When a neutral vacant Si site (site 1 of 3) in SiSn [C2] (cell size N_atoms = 30) is calculated with HSE06, the computed maximum gap around the Fermi energy is 0.290 eV and the computed HOMO-LUMO gap is 0.000 eV.